Simulation summary

Ti2AlN [P63/mmc], C trapped at a vacancy of Al, C next to 3 Ti and 2 Al
functional: r2SCAN meta-GGA
shortest carbon-titanium distance: 2.12 Å
shortest carbon-aluminum distance: 2.12 Å
C–vacancy distance (vacancy on the nearest ideal Al site): 1.43 Å